DFT results

When AlBN₂ (space group P3m1) (at 10 GPa) is calculated with HSE06@PBE, the calculated smallest direct gap is 6.433 eV.